{"formula": "GaN", "case": "antisite N on the Ga sublattice (N_Ga), net spin 1 μB at charge -1 and 2 μB at charge -2", "xc": "DD-r2SCAN", "remark": "the spin is unsure; such values missed their lab check", "E_opt (vertical), electron photoionization to the conduction band from charge -2 [eV]": 1.72, "Eem^vert (h⁺ capture, initial q = -2) [eV]": 1.97}
{"formula": "β-Si3N4", "sg": "P63/m", "case": "Ir interstitial defect (Ir_i), net spin 0 μB at charge -1 and 1 μB at charge -2", "xc": "DD-r2SCAN", "remark": "one charge is never the lowest (negative U); such values missed their lab check", "E_opt (vertical), electron photoionization to the conduction band from charge -2 [eV]": 2.96, "Eem^vert (h⁺ capture, initial q = -2) [eV]": 3.99}
{"formula": "InGaZnO4", "sg": "P2/m", "case": "vacancy of O next to interstitial H, with its cations ordered, on the O site with 3 In + 1 Zn neighbours at a mean 2.12 Å, net spin 1 μB at charge +2 and 0 μB at charge +1, in a metastable form at charge +1", "xc": "hybrid DFT (HSE06)", "remark": "one charge is never the lowest (negative U); the pair isn't bound at some charges; such energies were too low in their lab check", "E_opt (vertical), electron photoionization to the conduction band from charge +1 [eV]": 2.06, "Eem^vert (h⁺ capture, initial q = +1) [eV]": 0.95}
{"formula": "monoclinic HfO2", "case": "substitutional Co impurity at the Hf site (Co_Hf), net spin 2 μB at charge +1 and 3 μB at charge 0, in a metastable form at charge 0", "xc": "hybrid DFT (HSE06)", "remark": "the same atoms are lower as another defect; the spin is unsure; a lower electronic state was found; the host also self-traps holes; such energies were too low in their lab check", "vertical optical transition energy for hole ionization at q = +1 [eV]": 1.92}
{"formula": "c-In2O3", "case": "substitutional Li impurity at the In site (Li_In), on the In site with 6 O neighbours at a mean 2.19 Å, net spin 1 μB at charge +1 and 0 μB at charge 0", "xc": "hybrid DFT (HSE06)", "remark": "the same atoms are lower as another defect; the host also self-traps holes; such energies were too low in their lab check", "vertical optical transition energy for hole ionization at q = +1 [eV]": 1.72}
{"formula": "4H-SiC", "case": "substitutional S impurity at the C site (S_C), on the hexagonal site of C, net spin 1 μB at charge +1 and 0 μB at charge 0", "xc": "hybrid DFT (HSE06)", "remark": "such energies were too low in their lab check", "E_opt (vertical), electron photoionization to the conduction band from charge 0 [eV]": 0.93, "Eem^vert (h⁺ capture, initial q = 0) [eV]": 2.21, "vertical optical transition energy for hole ionization at q = +1 [eV]": 3.12}
{"formula": "Si", "case": "Mn interstitial defect (Mn_i), net spin 4 μB at charge +1 and 3 μB at charge 0", "xc": "HISS", "remark": "such values missed their lab check", "E_opt (vertical), electron photoionization to the conduction band from charge 0 [eV]": 0.14, "Eem^vert (h⁺ capture, initial q = 0) [eV]": 1.28}
{"formula": "low quartz (SiO2)", "case": "substitutional Cr impurity at the Si site (Cr_Si), net spin 3 μB at charge -1 and 4 μB at charge -2, in a metastable form at charge -2", "xc": "hybrid DFT (HSE06)", "remark": "such energies were too low in their lab check", "E_opt (vertical), electron photoionization to the conduction band from charge -2 [eV]": 2.05, "Eem^vert (h⁺ capture, initial q = -2) [eV]": 5.77}
{"formula": "rutile TiO2", "sg": "P42/mnm", "case": "Ag on Ti's site, net spin 0 μB at charge +1 and 1 μB at charge 0", "xc": "DD-r2SCAN", "remark": "the same atoms are lower as another defect; depends on the cell's size; the host also self-traps holes; such values missed their lab check", "vertical optical transition energy for hole ionization at q = +1 [eV]": 1.60}
{"formula": "HfZrO4", "sg": "Pc", "case": "substitutional Pt impurity at the Hf site (Pt_Hf), net spin 1 μB at charge -5 and 0 μB at charge -6", "xc": "DFT (r2SCAN)", "remark": "it has rearranged away from the named sites; one charge is never the lowest (negative U); an unsure charge correction; such energies were too low in their lab check", "E_opt (vertical), electron photoionization to the conduction band from charge -6 [eV]": 2.06}
{"formula": "alpha-Al2O3", "sg": "R-3c", "case": "Cr on Al's site, net spin 4 μB at charge -1 and 5 μB at charge -2", "xc": "DFT (r2SCAN)", "remark": "such energies were too low in their lab check", "E_opt (vertical), electron photoionization to the conduction band from charge -2 [eV]": 2.03, "Eem^vert (h⁺ capture, initial q = -2) [eV]": 5.12}
{"formula": "beta-Ga2O3", "sg": "C2/m", "case": "substitutional As impurity at the O site (As_O), on the O site with 3 Ga neighbours at a mean 1.87 Å, net spin 0 μB at charge +1 and 1 μB at charge 0, in a metastable form at charge 0", "xc": "hybrid DFT (HSE06)", "remark": "one charge is never the lowest (negative U); such energies were too low in their lab check", "E_opt (vertical), electron photoionization to the conduction band from charge 0 [eV]": 2.28}